[RPBE//rev-vdW-DF2] (CH3)2NNH2* → N(CH3)2* + NH2* on CO-precovered Ru(0001) (9.8 CO/nm²), lateral cell area: 1.02 nm² (remark: the layer rearranges into a higher form than its reference, and a lower one may exist; the reactant is unbound in this method, so this means little): activation barrier from the adsorbed reactant = 1.16 eV
[r2SCAN+rVV10//rev-vdW-DF2] breakdown of CCHCHCC already adsorbed on iridium (100) into CCHCHC* and adsorbed C (remark: the same calculation in rev-vdW-DF2 missed its lab check): activation barrier from the adsorbed reactant = 1.50 eV
[r2SCAN+rVV10//rev-vdW-DF2] CHCO(ads) → CH(ads) + CO(ads) on Rh(100) (remark: the same calculation in rev-vdW-DF2 missed its lab check): activation barrier from the adsorbed reactant = 0.27 eV
[RPBE//rev-vdW-DF2] Mo(CH2CHCH2)4* dissociation into Mo(CH2CHCH2)3* and CH2CHCH2* on H-precovered Mo(110) (11.4 H/nm²), lateral cell area: 1.75 nm² (remark: the reactant is unbound in this method, so this means little): activation barrier from the adsorbed reactant = 0.91 eV